Q: What does MS-B86bl give for Zn₃Mg₂S₄Se (Imm2)?
A: The computed E_gap is 2.7 eV.

Task: estimate the SG4 result for ZrHf₂S₃Te₃ (P3m1).
Answer: computed E_gap 0.0 eV

Q: What does HSE06 give for NbHf₃Se₇Te (P3m1)?
A: The computed E_gap is 0.0 eV.

Task: estimate the HSE06 result for In₃LiP₂Te₂ (P4̄m2).
Answer: computed E_gap 1.5 eV